DFT results

formula & symmetry & system & functional & remark & result & experiment \\
\hline
AuRh$_2$Co & I$\bar{4}$m2 & - & DFT (LDA) & - & calculated E$_{gap}$ 0.00 eV & - \\
Zn$_5$CdS$_5$Se & P3m1 & - & DFT-PBEsol & - & softest optical mode frequency at q = 0 (negative if unstable) 33.64 cm-1 & - \\
Li$_2$SiN$_2$ & I4/mmm & at the lattice parameters of Li$_2$CN$_2$ & DFT-PBEsol & - & hole eff. mass (directional harmonic avg.) 1.382 m₀ & - \\
SnSi$_4$O$_9$ & C2 & - & DFT-PBEsol & doubtful & m$_e$* 1.54 m₀ & - \\
ZnMgO$_2$ & P4/nmm & -2% (001) biaxial strain & DD-RSH-CAM & - & calculated E$_{gap}$ 5.39 eV & Mg0.5Zn0.5O (alloy): band gap = 4.5 eV (film) \\
Ni$_5$Co$_3$ & P2/m & - & PBEsol+DMFT & - & calculated E$_{gap}$ 0.00 eV & - \\
Zn$_2$MnBa$_2$As$_2$O$_2$ & I4/mmm & -0.5% (001) biaxial strain & DFT-r2SCAN & - & lattice strain perpendicular to the (001) planes 0.479 % & - \\
Ge3Sn6C & R3m & at 3 GPa & DFT (LDA) & - & density of states N(E) averaged over approximately E$_F$ ± 0.2 eV 0.129 states/eV per atom & - \\
SrBa$_2$SO$_6$ & Fm$\bar{3}$m & - & DFT-PBEsol & - & enthalpy of formation -2.33 eV per atom & - \\
MoSc$_2$N$_4$ & Fddd & - & MACE-MPA-0+D3(BJ) (machine-learned potential) & - & cell volume per atom 12.8 Å³/atom & - \\
cubic AlSb & - & uniaxially strained by +2% along [110] & TASK & - & calculated direct band gap 2.761 eV & unstrained AlSb (zincblende, F-43m): smallest direct gap = 2.32 eV (77 K, optical) \\
Zn$_2$MgS$_3$ & P3m1 & at the lattice parameters of MgCd$_2$S$_3$ & CAM-B3LYP & - & calculated E$_{gap}$ 5.35 eV & - \\
CuGeP$_2$ & I$\bar{4}$2d & ε$_{biax}$ = +2% in the (001) plane, all other strains zero & DFT-r2SCAN & - & average nearest-neighbor distance ⟨d$_{NN}$⟩ 2.304 Å; minimum first-shell distance around Ge 2.368 Å; longest Ge–X distance (X = first-shell neighbor) 2.368 Å & - \\
Al$_2$SbBi & P$\bar{4}$m2 & - & DFT-r2SCAN & - & calculated E$_{gap}$ 0.98 eV & - \\
Al$_3$InP$_2$As$_2$ & Amm2 & +3.6% strain along [100], no Poisson relaxation & WC & - & calculated E$_{gap}$ 1.24 eV & - \\
AuCa$_3$N & Pm$\bar{3}$m & uniaxially strained by +1.2% along [001] & DFT-r2SCAN & - & calculated density 4.919 g/cm3; average nearest-neighbor distance ⟨d$_{NN}$⟩ 2.603 Å; minimum first-shell distance around Ca 2.397 Å; longest Ca–X distance (X = first-shell neighbor) 2.432 Å; average strain perpendicular to the loading direction -0.235 % & - \\